Nb₄CN₃ (P3m1)
functional: r²SCAN
volume: 14 Å^3/atom